formula & functional & magnitude of the dipole moment [D] \\
\hline
gaseous V(HCOO)Cl3 & ωB97X-D3(BJ) & 2.78 \\
gaseous MoH(CH3CH(CH3)O)Cp2 & ωB97X-D3(BJ) & 2.68 \\